Mo2WGe2 [P4/mbm], on the lattice of Ti2WGe2 by SOGGA => average DOS within approximately ±0.2 eV of the Fermi level 0.747 states/eV per atom